Calculations on tetragonal GaInCu2Se4 (space group I-4) with HSE06 yield a computed band gap of 1.1 eV.
Calculations on CsCu3TiSe4 (space group P21/m) with HSEsol yield a computed band gap of 2.3 eV.
With DD-RSH-CAM, we obtain for cristobalite-type BPO4 (space group I-4) a computed band gap of 12.4 eV.
With r2SCAN+rVV10, we obtain for triclinic SO (space group P1) a computed band gap of 1.1 eV.
With HSE06, we obtain for orthorhombic SiS (space group Pmna) a computed band gap of 2.5 eV.
With r2SCAN+U, we obtain for VOF (space group P2/m) a computed band gap of 0.8 eV.
With r2SCAN, we obtain for orthorhombic TiNi2Si2Bi (space group Pmn21) a computed band gap of 0.0 eV.
With r2SCAN, we obtain for tetragonal W4Ta2Hf (space group I4/mmm) a computed band gap of 0.0 eV.
With r2SCAN, we obtain for orthorhombic AlSrSbO4 (space group Pccn) a computed band gap of 2.5 eV.
With r2SCAN+U, we obtain for Li3Ni2RuO6 (space group Fddd) a computed band gap of 1.3 eV.
With HSE06, we obtain for trigonal AlScZnMgS5 (space group P3m1) a computed band gap of 1.2 eV.
With HSE06, we obtain for trigonal Sr4Sb2O9 (space group P321) a computed band gap of 4.8 eV.
Calculations on triclinic C16TeS2 (space group P1) with HSE06 yield a computed band gap of 0.1 eV.
Calculations on rhombohedral RuAgCa3O6 (space group R-3c) with HSE06 yield a computed band gap of 2.3 eV.
Calculations on tetragonal GaTlK2O4 (space group I-4) with r2SCAN yield a computed band gap of 1.8 eV.
With DD-RSH-CAM, we obtain for bridgmanite (MgSiO3) (space group Pnma) a computed band gap of 9.9 eV. In the lab, MgSiO3 (enstatite, Pbca) shows a band gap of 8.8 eV (300 K, normal-incidence specular reflectance).